Relaxed structures from a DFT study of the recoil ejection of AlF from the surface of initially bare α-Al2O3(0001), then modified (O replaced by 2 F: 0.7 per nm²)

They can include metastable forms, forms that only their symmetry keeps from distorting, and reference structures, such as a clean host or a free molecule. Many lattices were held, and may come from another functional. Learned potentials proposed many of the starting structures, and made any amorphous part.

A slab (56 Al, 2 F and 83 O atoms), relaxed in r2SCAN with the first 35 atoms held:
141
Lattice="12.5758 0 0 -6.2879 10.891 0 0 0 23" pbc="T T F"
Al 0.001 0 2
Al 8.085 1.556 2
Al 3.594 3.112 2
Al -0.897 4.668 2
Al 7.187 6.224 2
Al 2.696 7.78 2
Al -1.796 9.335 2
O 11.002 0.59 2.137
O 1.299 1.069 2.137
O 3.871 1.453 2.137
O 6.511 2.146 2.137
O 9.383 2.625 2.137
O -0.621 3.009 2.137
O 2.019 3.702 2.137
O 4.892 4.181 2.137
O 7.464 4.565 2.137
O -2.472 5.258 2.137
O 0.401 5.737 2.137
O 2.972 6.121 2.137
O 5.612 6.814 2.137
O -4.091 7.293 2.137
O -1.519 7.677 2.137
O 1.121 8.369 2.137
O 3.994 8.848 2.137
O 6.565 9.233 2.137
O -3.37 9.925 2.137
O -0.498 10.404 2.137
O 2.074 10.789 2.137
Al 5.391 1.038 3.002
Al 0.899 2.594 3.002
Al 8.984 4.149 3.002
Al 4.492 5.705 3.002
Al 0.001 7.261 3.002
Al -4.491 8.817 3.002
Al 3.594 10.373 3.002
Al 2.698 0.52 3.278
Al 10.779 2.077 3.28
Al 6.287 3.632 3.281
Al 1.798 5.183 3.279
Al -2.694 6.741 3.278
Al 5.392 8.296 3.275
Al 0.897 9.855 3.279
O 4.28 0.06 4.28
O 6.796 0.557 4.284
O 9.592 0.931 4.285
O -0.217 1.621 4.281
O 2.299 2.117 4.281
O 5.104 2.482 4.274
O 7.869 3.175 4.283
O 10.382 3.672 4.283
O 0.607 4.046 4.283
O 3.374 4.733 4.282
O 5.892 5.231 4.279
O 8.695 5.603 4.281
O -1.114 6.285 4.284
O 1.396 6.78 4.277
O 4.203 7.159 4.275
O 6.976 7.846 4.276
O -3.085 8.342 4.28
O -0.286 8.711 4.282
O 2.485 9.394 4.287
O 4.994 9.895 4.288
O -4.773 10.273 4.275
Al 2.692 7.763 5.147
Al 0.009 0.011 5.168
Al 8.082 1.559 5.181
Al 3.598 3.11 5.176
Al -0.901 4.667 5.181
Al 7.185 6.227 5.173
Al -1.79 9.338 5.18
Al 5.388 1.039 5.586
Al 0.901 2.601 5.588
Al 8.974 4.152 5.587
Al 4.487 5.691 5.611
Al -0.01 7.255 5.585
Al -4.468 8.818 5.57
Al 3.592 10.374 5.579
O 4.704 4.058 6.445
O 6.593 9.458 6.445
O 8.38 0.092 6.492
O 11.171 0.472 6.486
O 1.108 0.978 6.48
O 3.878 1.654 6.48
O 6.683 2.029 6.484
O 9.193 2.529 6.48
O -0.615 3.217 6.484
O 2.19 3.593 6.478
O 7.46 4.78 6.475
O -2.305 5.148 6.482
O 0.217 5.645 6.489
O 2.976 6.349 6.475
O 5.778 6.725 6.454
O 8.289 7.207 6.48
O -1.516 7.883 6.481
O 1.291 8.263 6.466
O 3.822 8.728 6.497
O -3.193 9.816 6.477
O -0.681 10.308 6.482
Al 5.454 8.33 7.35
Al 2.697 0.523 7.48
Al 10.772 2.083 7.483
Al 6.26 3.652 7.482
Al 1.822 5.179 7.498
Al -2.712 6.741 7.48
Al 0.892 9.853 7.481
Al 2.65 7.764 7.695
Al -0.004 0.008 7.757
Al 8.074 1.567 7.762
Al 3.595 3.134 7.755
Al -0.898 4.672 7.76
Al 7.138 6.209 7.76
Al -1.804 9.33 7.762
O 6.965 0.441 8.628
O 9.599 1.14 8.626
O -0.404 1.522 8.632
O 2.47 2.009 8.618
O 5.106 2.696 8.631
O 7.673 3.092 8.623
O -2.032 3.568 8.624
O 0.62 4.253 8.631
O 3.223 4.665 8.595
O 5.996 5.134 8.585
O 8.676 5.816 8.623
O -1.306 6.194 8.63
O 1.585 6.678 8.629
F 4.19 7.244 8.63
O 6.734 7.755 8.595
O -2.935 8.227 8.625
O -0.275 8.907 8.621
O 2.321 9.263 8.62
O 5.148 9.734 8.578
O -4.78 10.46 8.617
O -2.196 10.856 8.627
Al 3.588 10.372 8.736
Al 5.387 1.038 8.776
Al 0.897 2.595 8.786
Al 8.969 4.161 8.788
Al 0 7.25 8.794
Al -4.516 8.798 8.778
Al 4.501 5.556 9.327
F 4.468 5.828 10.959
